1. V$_{3}$Mn$_{4}$Fe (P4/mmm): r2SCAN meta-GGA Drude plasma energy ħΩ_p 3.40 eV, rms electron group velocity at E$_{F}$ 2.93 ×10⁵ m/s, electrical resistivity times electron MFP 14.1 ×10⁻¹⁶ Ω m², minimum plasma frequency 2.77 eV, largest principal value of ω$_{p}$ 3.68 eV, best-axis ρλ 11.4 ×10⁻¹⁶ Ω m²
2. Sr$_{3}$Ni$_{2}$As$_{3}$ (Cmcm): r2SCAN meta-GGA Im ε$_{inter}$ at ħω = 0.5 eV 11, Im ε$_{inter}$ at ħω = 0.75 eV 13, Im ε$_{inter}$ at ħω = 1 eV 8.7, Im ε$_{inter}$ at ħω = 1.25 eV 12, Im ε$_{inter}$ at ħω = 1.5 eV 16, Im ε$_{inter}$ at ħω = 2 eV 13